Computed values

interstitial H in amorphous In-Ga-Zn oxide (In:Ga:Zn = 1:1:2), charge -1, as a hydroxyl whose O is bonded to Zn at 2.10 Å, Zn at 2.13 Å, In at 2.19 Å, with the next O 1.8 Å from H
functional: DFT-r2SCAN
remark: a learned potential made the glass; this method's wavenumbers just missed their lab check
harmonic O–H bond-stretching wavenumber: 3255 cm-1
O–H bond distance: 0.989 Å
H Bader charge: 0.62 e

second transition state in the aqueous cleavage of the Si-O bond of Si(CH3)2(OH)-OSi(OH)3 (a cluster model of a low-k organosilicate) by OH⁻, 3 further explicit waters, etchant at 1 mol/L, associative path; at this point: Si-O breaks
functional: ωB97M-V/SMD//B3LYP-D4
Si(central)–O(leaving) Wiberg index: 0.20
partial charge on the central Si from IAO population analysis: 1.69 e
partial charge on the leaving oxygen from intrinsic atomic orbital analysis: -1.07 e

CH₂CHCH₂(a) → CH₂CH(a) + CH₂(a) at the Si-terminated NiSi₂(111) surface
functional: optB88-vdW//rev-vdW-DF2
remark: not checked against measurements
ΔE_r (each adsorbed species calculated separately): 0.77 eV

Al(CH₃CH(CH₂)CH₃)3I on Al-terminated Al₃Ta(110)
functional: optB88-vdW//rev-vdW-DF2
remark: the same calculation in rev-vdW-DF2 missed its lab check
formation energy (reference phases: Al(s), CH₄(g), HI(g), H₂(g)): 4.41 eV

the reaction Al(C2H5)(acac)* → Al(acac)* + C2H5* on Al/Ni-terminated NiAl(110), acac: acetylacetonate
functional: harmonic transition-state theory on rev-vdW-DF2
remark: this method missed its lab check on barriers
lg(k_fwd/s⁻¹) at 200 °C: 3.5
lg(k_fwd/s⁻¹) at 300 °C: 5.0
lg(k_fwd/s⁻¹) at 400 °C: 6.1
log10 of the site-normalized backward rate constant in s⁻¹ at unit coverages, 300 °C: 10.1

CaHfO₃ crystallized in a perovskite lattice, (110) film at -2% biaxial strain, space group Pnma, pseudocubic axes a ≤ b
functional: PBEsol on r²SCAN+rVV10 geometries
remark: not checked against measurements
⟨Z*_aa⟩ of O: -2.69 e
bb component of the Born effective charge tensor averaged over O sites: -2.69 e
mean oxygen Born dynamical charge along c: -2.64 e

Cu at the (101̄2)[12̄10] symmetric tilt boundary in hexagonal close-packed Ru, substituting for Ru, 5.84 solute atoms per nm²
functional: LAK + Landauer transport
remark: the same calculation in r2SCAN missed its lab check on pure metals' clean boundaries; may not be converged
excess specific resistance relative to the clean boundary: 0.035 fΩ m²
resistance–area product (RA): 0.585 fΩ m²
⟨R⟩, average electron reflection probability: 50.6 %
Landauer conductance per unit area: 0.8641 ×10¹⁵ S/m²

first transition state in the aqueous oxidation of the Si-Si bond of Si(SiH3)F2-SiH3 (a cluster model of silicon) by peracetic acid with HF, 3 further explicit waters, etchant at 1 mol/L, its parts already together, multistep oxidation; at this point: Si-O forms and H transfer
functional: B3LYP-D4/C-PCM
Si-Si bond distance (bond to the leaving group): 2.345 Å
imaginary-mode frequency ν_i (magnitude): 330 cm-1
bond-forming Si–O distance: 2.232 Å
attack angle relative to the bond to the leaving group: 81 deg